Simulation summary

Task: estimate the r2SCAN result for W–Ca glass (78 at.% W and 22 at.% Ca) (remark: a learned potential made the glass; the alloy has partly unmixed; not converged).
Answer: Seebeck coefficient at 300 K 0.4 μV/K